Simulation summary

At the RPBE//rev-vdW-DF2 level, the reaction CH3N* → CH3* + N* on Cu(111) (remark: not checked against measurements) shows a reaction energy E_rxn, non-interacting separate adsorbates of 1.56 eV.